Computed values

- short-circuited Ag/BaTiO3/Ag heterostructure (tetragonal P4mm film, all layers (001)-oriented), 16 cation planes thick, ending in TiO2 below and BaO above, fcc Ag strained to fit the film, abrupt single-domain model, polarized toward the top interface, reached by spontaneous reversal from the opposite polarity, at the interface that the polarization points toward: r2SCAN+rVV10 (remark: not checked against measurements) area-normalised count of contacts from film barium to electrode silver 31.8 per nm², shortest contact distance between film Ba and electrode Ag atoms 3.30 Å, mean contact distance between the film's barium and the electrode's silver atoms 4.03 Å